Simulation summary

## VBO4 (I-4, tetragonal)
HSE06 hybrid DFT results
calculated minimum vertical gap between the valence and conduction bands: 4.50 eV

## ordered Mg0.75Zn0.25S (P-43m, cubic)
HSE06 hybrid DFT results
calculated minimum vertical gap between the valence and conduction bands: 4.12 eV

## Y6WO12 (R-3, rhombohedral)
HSE06 hybrid DFT results
calculated minimum vertical gap between the valence and conduction bands: 4.60 eV

## SrAu2S2 (I4_1/amd, tetragonal)
HSE06 hybrid DFT results
calculated minimum vertical gap between the valence and conduction bands: 2.57 eV

## Li2CdSnS4 (Pmn21)
HSE06 hybrid DFT results
calculated minimum vertical gap between the valence and conduction bands: 3.07 eV
calculated band gap including spin-orbit coupling: 3.05 eV
experiment: optical gap 3.26 eV (diffuse-reflectance spectroscopy), band gap 3.26 eV (orthorhombic)

## ordered CuIn0.5Al0.5S2 (I-4, tetragonal)
r²SCANh results
calculated minimum vertical gap between the valence and conduction bands: 1.94 eV
calculated band gap including spin-orbit coupling: 1.92 eV
D_calc: 4.17 g/cm3
energy relative to competing phases: 4 meV/atom

## Sc2GeI2 (R-3m, rhombohedral)
HSE06 hybrid DFT results
calculated minimum vertical gap between the valence and conduction bands: 1.19 eV

## Ca2Ge7O16 (P-4b2, tetragonal)
r²SCANh results
calculated minimum vertical gap between the valence and conduction bands: 4.93 eV
D_calc: 4.70 g/cm3
energy relative to competing phases: 0 meV/atom
experiment: optical gap 5.5 eV (powder, diffuse reflectance)